tetragonal Cu2PSe4 (space group I-42m, No. 121), (101)-oriented surface, 4.8 Å slab by r2SCAN+SOC -> mean density of states in a window of roughly ±0.2 eV centred on E_F 0.639 states/eV per atom
rhombohedral SrCa8Pd6 (space group R-3, No. 148), (11-20)-oriented surface, 8.6 Å slab by hybrid DFT (HSE06) -> theoretical electronic band gap 0.0 eV